tetragonal TiIr2Ga(100) (I4/mmm), film thickness 6.1 Å by BLYP (remark: doubtful: it includes the strain energy of another functional's geometry) → surface energy 1.5 J/m²
tetragonal zinc diarsenide (ZnAs2) (P43212), (100) face, film thickness 8.0 Å by r2SCAN+D3(BJ)-ATM → surface energy 0.9 J/m²
monoclinic CaMnF6(010) (C2/m), film thickness 14.3 Å by GGA-PBEsol → surface energy 0.6 J/m²
monoclinic Cu2ZnSiS3Se(010) (Cm), film thickness 14.8 Å by PET-MAD-S 1.6 (machine-learned potential) → surface energy 0.6 J/m²